DFT results

decomposition of adsorbed Rh(PF3)4 to adsorbed Rh(PF3)3 and adsorbed PF3 on the Rh(111) surface by harmonic transition-state theory on rev-vdW-DF2 (remark: this method missed its lab check on barriers) -> log10 of the forward rate constant in s⁻¹ (200 °C) 11.6, log10 of the forward rate constant in s⁻¹ (300 °C) 11.8, log10 of the forward rate constant in s⁻¹ (400 °C) 11.9
α-cristobalite SiO2(101) with 4.9 single silanols per nm², band of the bend of OH bonded to Si (mixed with the motion of the slab's own bonds; Si-O stretch of OH bonded to Si; the higher in wavenumber of 2 such; 5 modes per cell) at the reacting site before the step O-H* + MoOCl4 → O-MoOCl3* + HCl, 1.6 nm² cell by DFT (PBEsol) (remark: not checked against measurements; rough, from few k-points) -> infrared intensity (per cell, summed over both in-plane directions) 420 km/mol
the gas-phase dissociative electron attachment e⁻ + Si(OMe)3(OtBu) → Si(OMe)2(OtBu) + OCH3⁻ by PBE0-D3(BJ)//ωB97X-D3(BJ) (remark: not checked against measurements) -> thermochemical threshold energy at 0 K 3.65 eV
Cl + Te system (two neutral atoms in free space), lowest electronic state found, interaction energy divided by the bare nuclear Coulomb repulsion by scalar-relativistic r²SCAN (remark: not checked against measurements) -> screening function (0.6 Å apart) 0.0446, screening function (0.7 Å apart) 0.0311, screening function (0.8 Å apart) 0.0221, screening function (0.9 Å apart) 0.0163, screening function (1 Å apart) 0.0122, screening function (1.1 Å apart) 0.00910
rs-Al0.75Sc0.25N doped with 6.25 cat.% Ca and compensated by V_N on 2.08% of the N sites, fully relaxed Al33Sc12Ca3N47 supercell, one special quasi-random structure by r²SCAN+rVV10 -> effective coordination number of Al 5.6, mean bond length of Al 2.053 Å, effective coordination number of Sc 5.7, mean bond length of Sc 2.169 Å, effective coordination number of Ca 5.5, mean bond length of Ca 2.279 Å
tetragonal (P42/nmc) ZrO2 co-doped with 3.12 at.% Mg and 6.25 at.% Nb (cation basis), fully relaxed Zr29Nb2MgO64 supercell, one special quasi-random structure by r²SCAN+rVV10 (remark: not checked against measurements) -> Hill bulk modulus 190 GPa, Hill shear modulus 65 GPa
hafnium germanide (Hf3Ge2) (space group P4/mbm, no. 127), after r2SCAN structural relaxation by r²SCAN + Boltzmann transport with a constant mean free path (remark: not checked against measurements) -> transverse orbital magnetoresistance Δρ/ρ (averaged over three axes, with field times mean free path at 100 T nm) 0.82 %, transverse orbital magnetoresistance Δρ/ρ (averaged over three axes, with field times mean free path at 1000 T nm) 27 %, longitudinal orbital magnetoresistance Δρ/ρ (averaged over three axes, with field times mean free path at 100 T nm) 0.32 %, longitudinal orbital magnetoresistance Δρ/ρ (averaged over three axes, with field times mean free path at 1000 T nm) 6.6 %
reactant complex of the gas-phase protolysis Ir(C2H4)2Cp + HCl → Ir(C2H4)2Cl + CpH, singlet spin state by PW6B95-D3(BJ)//ωB97X-D3(BJ) (remark: not checked against measurements) -> enthalpy at 298 K relative to the separated reactants -29.3 kJ/mol